optB88-vdW run on C6H8F4Hg2N2 [P-1] finished: electron effective mass = 1.43 m_e
GGA-PBEsol run on C8H6S2 [P21/c] (remark: doubtful: it includes the strain energy of another functional's geometry) finished: formation energy from the elements = 0.0 eV/atom
MACE-MPA-0 (machine-learned potential) run on MnAl6Ga2 [P-62m] finished: formation energy from the elements = -0.1 eV/atom
GGA-PBEsol run on rhombohedral perovskite LaCuO3, (0001) plane strained biaxially by +1% (remark: doubtful) finished: mean biaxial stress (tension positive) = 2.645 GPa